Task: estimate the r2SCAN+rVV10 result for a-Al0.29Hf0.28Y0.22Zr0.21O1.75 (remark: a learned potential made the glass).
Answer: density 6.174 g/cm³, Young's modulus 140 GPa, mean coordination of the cations 5.97, mean bond length 2.099 Å and formation energy -3.62 eV/atom